B$_2$H$_6$ + chlorinated monoclinic HfO$_2$($\bar{1}$11) system with 2.3 terminal and 6.9 bridging Cl per nm², molecularly adsorbed at 0.76 per nm² by r²SCAN+rVV10 → shortest nonbonded distance from adsorbate H to surface Cl 2.90 Å, largest change in B-H bond length on adsorption 0.003 Å